Computed values

r²SCAN+rVV10 run on 180° polarization domain wall on (11-20) in wurtzite-structure SiC, the armchair inversion boundary, at -4% biaxial strain across the polar axis finished: mean bond distance around Si atoms in the domain interior = 1.840 Å, average silicon bond length at the domain wall = 1.827 Å, ⟨d(Si)⟩, saddle point of wall motion = 1.821 Å